Compound	Space group	Method	Remark	Magnetic moment [μB/atom]
Hf₄N₃	#160	r2SCAN+rVV10	-	0.10
rock-salt ScS	Fm-3m	r2SCAN+rVV10	-	0.00
Cu₂Mg₅Sr	#71	r²SCAN	-	0.00
Mo₈Ga₁₅ScO₄₈	#42	r2SCANh	-	0.00
CuCo₁₄	#136	r²SCAN	-	1.73
SnCu₂Th₂	#127	r²SCAN	-	0.00
SnKBr₂F	#11	rev-vdW-DF2	-	0.00
αII-vanadium oxyphosphate	-	r²SCAN	-	0.00
Zr₅As₂Te₄	#166	vdW-DF3-opt2	-	0.00
Sn₃RaO₄	#190	r²SCAN	-	0.00
Be₂ZnS₃	#43	r2SCAN+rVV10	-	0.00
Zr₈PdPb₇O₂₄	#8	B3LYP	the magnetic order is undecided	0.05
Zr₇HfFe₈Ca₁₂Si₄O₄₈	#2	r2SCAN+U	-	0.00
Sr16CuNi15O48	P-1	r2SCAN+U	the magnetic order is undecided	0.01
Fe₄V	#69	r²SCAN	-	0.00
olivine-type GaYCaO₄	-	HSE	-	0.00
BeZnSi₂N₄	#7	r²SCAN	-	0.00
Sr4SnO6	R-3c	r²SCAN	-	0.00
LiMg5Ga3	P63/mcm	r²SCAN	-	0.00
Y2Ni12Si7	P-6	r²SCAN	-	0.00
antimony telluroiodide	#156	r2SCAN+D4	-	0.00
Zr6Cu7Zn16	Fm-3m	r²SCAN	-	0.00
TiHf₁₅O₃₂	#8	r²SCAN	-	0.00
ZrHf₁₄FeO₃₂	#1	r²SCAN	the magnetic order is undecided	0.08
TaTi₂Pb₂₇O₃₃	#1	r2SCAN+rVV10	-	0.00
FeNi8	I4/mmm	r²SCAN	-	0.96
Sr3InCrO6	R-3c	r²SCAN	-	0.00
Ca2YW2O8(AsO4)	I41/a	HSE	-	0.00
CaHf15Si16	Cm	GGA-PBEsol	-	0.00
Mn3TeO6	R-3	r2SCANh	-	0.00
Be₂MgSe₃	#9	HSE	-	0.00
InYSe₃	#160	r2SCAN+D4	-	0.00